Calculated properties

Formula, Case, Theory, Remark, "Modification-induced vacuum level shift, measured against the potential deep inside the slab [eV]"
"AlN(10-10), with one OH on each top Al and one H on each top N, after replacing 4.3 OH per nm² by Br", 0.93 nm² cell, rev-vdW-DF2//r2SCAN+rVV10, the starting surface has a lower form, 0.95
initially bare (110) surface of rutile SnO₂ after exchanging 3.1 oxygen atoms per square nanometer for 2 bromine atoms apiece, 1.29 nm^2 surface supercell, r2SCAN+rVV10, sensitive to the slab's thickness, 0.04
"GaN(101̄0) with each uppermost Ga singly capped by F and each uppermost N by H, at 4.1 adsorbed HF per nm²", 0.99 nm^2 surface supercell, r2SCAN+rVV10, "a rebuilt layer, which a real surface needn't reach", 0.14
"β-Si₃N₄(0001) (F: 6.0 nm⁻², NH: 6.0 nm⁻²) plus 1.3 adsorbed HF per nm²", 1.50 nm^2 surface supercell, HSE06//r2SCAN+rVV10, "a rebuilt layer, which a real surface needn't reach", -0.22
"4H-SiC(0001), with one H on each top Si atom, after adsorbing 6.1 HF per nm²", 0.98 nm² cell, rev-vdW-DF2//r2SCAN+rVV10, "a rebuilt layer, which a real surface needn't reach; on the hexagonally stacked one of this polytype's two terraces; r2SCAN+rVV10 missed its lab check on level shifts", 0.58
"hydroxylated monoclinic ZrO₂(001) surface bearing 7.5 bridging OH/nm², after 3.7 OH/nm² were substituted by F", 1.07 nm^2 surface supercell, rev-vdW-DF2//r2SCAN+rVV10, -, 0.71
"diamond(100)-(2×1), with one H on each dimer atom, after replacing 4.0 H per nm² by Br", 1.01 nm^2 surface supercell, HSE06//r2SCAN+rVV10, r2SCAN+rVV10 missed its lab check on level shifts, 1.52
(11̄02) surface of α-Al₂O₃ with 0.8 HF per nm² adsorbed on the clean surface, 1.22 nm^2 surface supercell, RPBE//r2SCAN+rVV10, -, 0.28